According to revTPSS, Ta$_{5}$NbN$_{6}$ (Cm, No. 8) has a near-Fermi-level density of states (DOS, window half-width ≈ 0.4 eV) of 0.113 states/eV per atom. At the DFT (PBEsol) level, TaTi$_{2}$IrO$_{8}$ (Pmmm, No. 47) shows a mean atomic volume of 10.8 A^3/atom. At the LAK level, AgBiPCl (Pm) (at 1.5 GPa) shows a near-Fermi-level density of states (DOS, window half-width ≈ 0.2 eV) of 0.195 states/eV per atom. According to DFT (PBEsol), Ga$_{5}$AlP$_{4}$As$_{2}$ (Cm, No. 8) (remark: doubtful) has a ⟨ε$_{∞}$⟩ of 10.97 and a n$_{∞}$ (orientational average) of 3.313. According to HSE06@PBE, ordered Ga$_{0.75}$Al$_{0.25}$P (Cm, No. 8) (-1.5% biaxial strain in the (001) plane) has a calculated minimum direct band gap of 2.139 eV. According to DFT (PBE), Pb$_{2}$YInTe$_{5}$ (P2$_{1}$, No. 4) has a mean atomic volume of 36.2 A^3/atom. According to HSE06@PBE, ordered Ge$_{2.5}$Si$_{0.5}$N$_{4}$ (Pm, No. 6) (+1% uniaxial strain along [010], other dimensions held) has a calculated VBM–CBM gap of 3.88 eV. At the mBJ+SOC level, tin(II) sulfide (P6$_{3}$mc, No. 186) shows a calculated VBM–CBM gap of 1.06 eV. When SnS (Pnma) is measured, the band gap is 1.1 eV. At the DFT (PBE) level, Cs$_{2}$AgCrCl$_{6}$ (P$\bar{3}$m1, No. 164) (+2% uniaxial strain along [11-20], other dimensions held) shows a ⟨d$_{NN}$⟩ of 2.675 angstrom, a minimum first-shell distance around Cl of 2.384 angstrom and a maximum distance from Cl to its first-shell neighbors of 2.387 angstrom. According to rVV10, α-GeSe (Pnma) (+2% biaxial strain in the (100) plane, other dimensions held) has a ⟨d$_{NN}$⟩ of 2.613 angstrom, a minimum first-shell distance around Ge of 2.613 angstrom and a maximum distance from Ge to its first-shell neighbors of 2.661 angstrom. At the GW (G0W0 from PBE) level, Hf$_{2}$ZrTiO$_{8}$ (P$\bar{4}$2m, No. 111) shows a calculated minimum direct band gap of 5.289 eV. At the DFT (PBE) level, ordered Hf$_{0.25}$Zr$_{0.75}$O$_{2}$ (P$\bar{4}$m2, No. 115) (-0.8% biaxial strain in the (110) plane) shows a calculated minimum direct band gap of 4.215 eV. According to revPBE, YSeH (P-6m2) (+1% biaxial strain in the (0001) plane) has a mean atomic volume of 17.2 A^3/atom. At the DFT (PBEsol) level, L10 PtPd shows a mean atomic volume of 14.8 A^3/atom. According to DFT (PBEsol), MnFeNi (Imm2) (+2.4% biaxial strain in the (001) plane, other dimensions held) (remark: doubtful) has a ⟨d$_{NN}$⟩ of 2.405 angstrom, a minimum first-shell distance around Mn of 2.401 angstrom and a maximum distance from Mn to its first-shell neighbors of 2.490 angstrom. According to DFT (PBEsol), NaLaRu2O6 (Fm-3m) has a total magnetic moment per atom of 0.29 μB/atom. According to HSE06@PBE, Si3Ge3N8 (R3) has a calculated minimum direct band gap of 4.705 eV. According to DFT (PBEsol), Na$_{4}$PtO$_{4}$ (I4/m, No. 87) has a near-Fermi-level density of states (DOS, window half-width ≈ 0.2 eV) of 1.028 states/eV per atom. According to GW (G0W0 from PBE), HfZrTi$_{2}$O$_{8}$ (Pmm2, No. 25) (+4.5% shear strain between [001] and [010]) has a calculated minimum direct band gap of 3.942 eV. According to DFT (PBEsol), Pb$_{2}$AlTaO$_{6}$ (P4/mmm, No. 123) (+1.5% shear strain between [001] and [110]) (remark: doubtful: the differences between the cells may be largely numerical noise or rounding) has a m$_{h}$* (harmonic average over directions) of 0.459 m_e. At the DFT (PBEsol) level, RbBe$_{2}$BO$_{3}$F$_{2}$ (R32, No. 155) (-1.2% biaxial strain in the (0001) plane) shows a CBM effective mass of 0.54 m_e. According to rev-vdW-DF2, TaSnS$_{2}$Te$_{2}$ (P$\bar{6}$m2, No. 187) has an E$_{f}$ of -0.28 eV/atom. According to DFT (PBEsol), nickel tantalate (P$\bar{1}$, No. 2) (+2% biaxial strain in the (001) plane) (remark: doubtful: the result may have an error that comes from the set-up or the analysis) has a CBM effective mass of 5.49 m_e. At the SevenNet-l3i5 (machine-learned potential) level, BaSrPb$_{2}$O$_{6}$ (P4/mmm, No. 123) shows an elastic modulus C$_{44}$ of 45.05 GPa, a ν (Hill average) of 0.276, a longitudinal acoustic velocity (polycrystalline average) of 4.906 km s⁻¹, a shear sound speed (polycrystalline) of 2.731 km s⁻¹ and a Debye characteristic temperature from elastic data of 358.1 K.